{"formula": "orthorhombic SrIn", "sg": "Cmcm", "xc": "DFT (PBEsol)", "longitudinal sound velocity vl (polycrystalline) [km s⁻¹]": 3.222, "S-wave velocity of the polycrystalline material [km s⁻¹]": 1.857, "elastic-constant Debye temperature TD [K]": 190.2}
{"formula": "cubic CaMnF6", "sg": "Fm-3m", "xc": "SevenNet-0 (machine-learned potential)", "longitudinal sound velocity vl (polycrystalline) [km s⁻¹]": 5.796, "S-wave velocity of the polycrystalline material [km s⁻¹]": 2.818, "elastic-constant Debye temperature TD [K]": 363.4}
{"formula": "MnAl2", "sg": "P4/mmm", "case": "on the lattice of MnGa2", "xc": "DFT (PBEsol)", "longitudinal sound velocity vl (polycrystalline) [km s⁻¹]": 7.118, "S-wave velocity of the polycrystalline material [km s⁻¹]": 4.303, "elastic-constant Debye temperature TD [K]": 570.0}
{"formula": "Se", "sg": "Pm-3m", "case": "at 1.5 GPa", "experimental value": "Se (amorphous) at ambient pressure: longitudinal speed of sound = 1.84 km/s (290 K), transverse speed of sound = 0.96 km/s (290 K); Se (phase not stated) at ambient pressure: Debye temperature = 150 K (calorimetric, at T about half the Debye temperature)", "xc": "PET-OMat-S (machine-learned potential)", "longitudinal sound velocity vl (polycrystalline) [km s⁻¹]": 3.348, "S-wave velocity of the polycrystalline material [km s⁻¹]": 0.728, "elastic-constant Debye temperature TD [K]": 88.13}
{"formula": "Hf4IrRh3As4", "sg": "P-43m", "xc": "PET-OMAD-S+D3(BJ) (machine-learned potential)", "longitudinal sound velocity vl (polycrystalline) [km s⁻¹]": 4.758, "S-wave velocity of the polycrystalline material [km s⁻¹]": 2.277, "elastic-constant Debye temperature TD [K]": 292.1}
{"formula": "orthorhombic Ta5VCoSb", "sg": "Pmm2", "xc": "DFT (r2SCAN)", "longitudinal sound velocity vl (polycrystalline) [km s⁻¹]": 4.620, "S-wave velocity of the polycrystalline material [km s⁻¹]": 2.387, "elastic-constant Debye temperature TD [K]": 310.1}
{"formula": "orthorhombic Fe4PtPdNi2", "sg": "Cmmm", "case": "P = 10 GPa", "xc": "DFT (PBEsol)", "longitudinal sound velocity vl (polycrystalline) [km s⁻¹]": 5.981, "S-wave velocity of the polycrystalline material [km s⁻¹]": 3.124, "elastic-constant Debye temperature TD [K]": 459.7}
{"formula": "MgYAu2", "sg": "P4/mmm", "xc": "DFT (PBEsol)", "longitudinal sound velocity vl (polycrystalline) [km s⁻¹]": 3.534, "S-wave velocity of the polycrystalline material [km s⁻¹]": 1.754, "elastic-constant Debye temperature TD [K]": 216.2}
{"formula": "tetragonal TaMnPtRh", "sg": "I-4m2", "xc": "DFT (PBEsol)", "longitudinal sound velocity vl (polycrystalline) [km s⁻¹]": 5.075, "S-wave velocity of the polycrystalline material [km s⁻¹]": 2.797, "elastic-constant Debye temperature TD [K]": 381.7}
{"formula": "tetragonal Mn2Ir4GaAl", "sg": "P4/mmm", "xc": "DFT (PBEsol)", "longitudinal sound velocity vl (polycrystalline) [km s⁻¹]": 5.108, "S-wave velocity of the polycrystalline material [km s⁻¹]": 2.622, "elastic-constant Debye temperature TD [K]": 367.2}
{"formula": "PtTi", "sg": "P213", "xc": "PET-OMat-S (machine-learned potential)", "longitudinal sound velocity vl (polycrystalline) [km s⁻¹]": 3.844, "S-wave velocity of the polycrystalline material [km s⁻¹]": 1.170, "elastic-constant Debye temperature TD [K]": 156.6}
{"formula": "cubic Ru7Co", "sg": "Fm-3m", "xc": "SevenNet-l3i5 (machine-learned potential)", "longitudinal sound velocity vl (polycrystalline) [km s⁻¹]": 6.078, "S-wave velocity of the polycrystalline material [km s⁻¹]": 2.787, "elastic-constant Debye temperature TD [K]": 391.5}